First-principles data

hydroxylated (101) face of α-cristobalite SiO2 with 4.9 OH nm⁻² present as single silanols, band of the antisymmetric N-C stretch of CH3 bonded to N (3 modes per cell) at the reacting site after the step Mg-O-H* + Hf(NMe2)4 → Mg-O-Hf(NMe2)3* + HNMe2 (earlier: MgCp2 binds at O-H and loses Cp as CpH, then H2O replaces the grafted group's Cp with OH, releasing CpH), simulation cell of 1.6 nm² by r2SCAN+rVV10 (remark: such values missed their lab check in r2SCAN+rVV10; the product may have lower forms) => harmonic wavenumber of the lowest mode in the band 1140 cm⁻¹, highest harmonic normal-mode frequency within the band 1176 cm⁻¹, ν̃_harm (E ⊥ surface) 1176 cm⁻¹, harmonic frequency for in-plane polarization 1156 cm⁻¹
a-HfO2 (6.7 F/nm²), band of the Hf-F stretch of F bonded to two Hf (3 modes per cell), simulation cell of 1.2 nm² by r2SCAN+rVV10 (remark: such values missed their lab check in r2SCAN+rVV10; one small patch, and a learned potential made the glass; less sure, as it couples to atoms that were held) => harmonic wavenumber of the lowest mode in the band 445 cm⁻¹, highest harmonic normal-mode frequency within the band 499 cm⁻¹
Ge(100)-(2×1), with one SH and one H on each dimer, and every SH on the same side of the row, band of the umbrella of CH3 bonded to N (6 modes per cell) at the reacting site after the step S-H* + Hf(NMe2)4 → S-Hf(NMe2)3* + HNMe2, 1.3 nm² cell by r2SCAN+rVV10 (remark: the product may have lower forms) => harmonic wavenumber of the lowest mode in the band 1425 cm⁻¹, highest harmonic normal-mode frequency within the band 1457 cm⁻¹
ruthenium(0001) carrying a quarter monolayer of oxygen in hcp hollows, (2×2), band of the C-H stretch of CH3 bonded to N (mixed with the antisymmetric C-H stretch of CH3 bonded to N; the 2nd highest in wavenumber of 4 such; 2 modes per cell) at the reacting site after the step Hf(NMe2)4 → Hf(NMe2)3* + NMe2*, simulation cell of 1.0 nm² by r2SCAN+rVV10 (remark: such values missed their lab check in r2SCAN+rVV10; the product may have lower forms) => harmonic wavenumber of the lowest mode in the band 2948 cm⁻¹, highest harmonic normal-mode frequency within the band 2955 cm⁻¹
bare (111)-oriented Ir, band of the skeletal bend at N bonded to two C, Ir and Ti (mixed with the skeletal bend at Ti bonded to three Ir and three N; the lower in wavenumber of 2 such; 2 modes per cell) at the reacting site after the step Ti(NMe2)4 → Ti(NMe2)3* + NMe2*, simulation cell of 1.0 nm² by r2SCAN+rVV10 (remark: such values missed their lab check in r2SCAN+rVV10; the product may have lower forms) => harmonic wavenumber of the lowest mode in the band 468 cm⁻¹, highest harmonic normal-mode frequency within the band 477 cm⁻¹